Computed values

r2SCAN+rVV10 gives a neutral Sb atom on Si's site in clean Si(001)-2×1, strained by −1.5% in its plane (2.29 nm² cell) (remark: this method missed its lab check; may include the trapping of the dopant's carrier; the reference's carrier lies at the surface, so it depends on that one's depth) a segregation energy from the ninth atomic layer to the second atomic layer (negative if favourable) of -0.56 eV. r2SCAN+rVV10 gives a neutral In atom on Si's site in clean Si(001)-2×1, with its top layer of P (2.36 nm² cell) (remark: this method missed its lab check) a segregation energy from the ninth atomic layer to the second atomic layer (negative if favourable) of -1.28 eV, a segregation energy from the ninth atomic layer to the third atomic layer (between the dimer rows) (negative if favourable) of -0.86 eV, a segregation energy from the ninth atomic layer to the fourth atomic layer (between the dimer rows) (negative if favourable) of -0.58 eV, a segregation energy from the ninth atomic layer to the fourth atomic layer (under a dimer row) (negative if favourable) of 0.27 eV and a segregation energy from the ninth atomic layer to the sixth atomic layer (negative if favourable) of -0.07 eV. r2SCAN+rVV10 gives a neutral Al atom on C's site in adsorbate-free diamond(001)-2×1 (lateral cell area of 1.01 nm²) (remark: this method missed its lab check; a structure isn't fully relaxed; includes a rearrangement of the surface; its electronic state is in doubt; the dopant has lost some of that site's bonds) a segregation energy from the ninth atomic layer to the second atomic layer (negative if favourable) of -4.80 eV. RPBE//r2SCAN+rVV10 predicts that a neutral Pb atom on Si's site in clean Si(001)-2×1 whose outermost atomic layer is P (lateral cell area of 2.36 nm²) (remark: r2SCAN+rVV10 missed its lab check) has a segregation energy from the ninth atomic layer to the second atomic layer (negative if favourable) of -0.78 eV, a segregation energy from the ninth atomic layer to the third atomic layer (between the dimer rows) (negative if favourable) of -0.60 eV, a segregation energy from the ninth atomic layer to the fourth atomic layer (between the dimer rows) (negative if favourable) of -0.42 eV, a segregation energy from the ninth atomic layer to the fourth atomic layer (under a dimer row) (negative if favourable) of 0.32 eV and a segregation energy from the ninth atomic layer to the sixth atomic layer (negative if favourable) of -0.02 eV.